Computed values

crystal; case; method; remark; distance between the silver solute and its closest rhodium neighbor [Å]; distance between the silver solute and its closest silicon neighbor [Å]; distance between the silver solute and its closest nitrogen neighbor [Å]; net Bader charge of the Ag solute [e]; Voronoi volume VV of solute Ag [Å3]
Ag at the coincidence interface of Rh(111) with β-Si3N4(0001); most stable site, one solute atom per 1.56 nm², matched at 25:3 surface cells, rotated by 30°, Si3N4 strained by 2% and 2%; r²SCAN; an idealized interface, with no sites tried inside the Si3N4; 2.68; 2.84; 2.86; 0.16; 15.9